Simulation summary

Task: estimate the r2SCAN meta-GGA result for a (01-15)-oriented surface of Ga15Mg2Sr2 (R-3m).
Answer: surface energy per unit area 0.5 J/m2

Task: estimate the DD-RSH-CAM with spin-orbit coupling result for α-MoO3 (Pnma).
Answer: calculated E_gap 4.2 eV
In experiments on MoO3 (Pnma), the optical gap is 3.05 eV (direct edge, optical spectra).

Task: estimate the r2SCAN meta-GGA result for B2CaRh3 (P6/mmm).
Answer: shear modulus of elasticity 112 GPa and Young's modulus 284 GPa

Q: What does r2SCAN meta-GGA give for B3Ca5N6 (Im-3m) (species: O2)?
A: The energy release (−ΔE) on reactive uptake of O2 is 11.59 eV per molecule and the gravimetric O2 uptake in the first step is 3.5 %.

Task: estimate the evGW0 from r2SCAN result for gold(I) cyanide (P6mm).
Answer: evGW0 direct band gap 2.73 eV

Q: What does r2SCAN+rVV10 give for the (010) surface of HoIn15Sb16 (Cm)?
A: The surface energy per unit area is 0.5 J/m2.

Q: What does r2SCAN+rVV10 give for Tm3O4Cl (Cmcm) (remark: 4f moments left out)?
A: The magnetic moment is 0.0 μ_B/atom.

Q: What does r2SCAN meta-GGA give for CaSe4Y2 (P2/m)?
A: The magnetic moment is 0.0 μ_B/atom.